First-principles data

Ba1 Ni2 Si1 (Pmmn)
functional: MACE-MPA-0 (machine-learned potential)
remark: without LO-TO splitting
top zone-centre optical mode: 358 cm⁻¹

Co1 P1 Rh1 (P4/nmm)
functional: DFT (PBEsol)
remark: without LO-TO splitting
top zone-centre optical mode: 490 cm⁻¹